Calculated properties

| compound | symmetry | theory | remark | mixing energy relative to MnFe2Al3 and ReFe2Al3 in the Cmmm structure [meV/atom] |
|---|---|---|---|---|
| Al6Fe4ReMn | C2/m | PET-OMat-S (machine-learned potential) | doubtful: the cell and its end members may not have kept one structure | -2.795 |